Computed values

orthorhombic V4Cr3Ni [Pmmm, #47] / r2SCAN / energy of formation: -0.04 eV per atom
Zr4AlSnN2 [P-6m2] / r2SCAN / energy of formation: -1.21 eV per atom
rhombohedral Na2CeCl6 [R-3, #148] / r2SCAN+rVV10 / energy of formation: -2.22 eV per atom
monoclinic CeAgCl5 [C2/c, #15] / r2SCAN+rVV10 / energy of formation: -1.79 eV per atom
monoclinic La6Rh3Pt [P21/m, #11] / r2SCAN / energy of formation: -0.77 eV per atom
orthorhombic La2Pt3Si5 [Ibam, #72] / r2SCAN / energy of formation: -1.06 eV per atom
cubic Fr2HgF6 [Fm-3m, #225] / r2SCAN / energy of formation: -1.98 eV per atom
tetragonal Ti2MoGe2 [P4/mbm, #127] / r2SCAN / energy of formation: -0.59 eV per atom
Fe2CoPt [P4/mmm] / r2SCAN / energy of formation: -0.22 eV per atom
orthorhombic Ta6MnRu5 [Immm, #71] / r2SCAN / energy of formation: -0.32 eV per atom
monoclinic Hf3IrSi3 [C2/m, #12] / r2SCAN / energy of formation: -0.94 eV per atom
orthorhombic Sr2TbCu2GaO7 [Ima2, #46] / r2SCAN / energy of formation: -2.37 eV per atom
LaPtGa [P-6m2] / r2SCAN / energy of formation: -1.10 eV per atom
orthorhombic Sr2Ni5Cu5 [Pmmm, #47] / r2SCAN / energy of formation: -0.03 eV per atom
tetragonal Zr5NbFe4 [P4/mmm, #123] / r2SCAN / energy of formation: 0.01 eV per atom
cubic ScCuAgGa [F-43m, #216] / r2SCAN / energy of formation: -0.30 eV per atom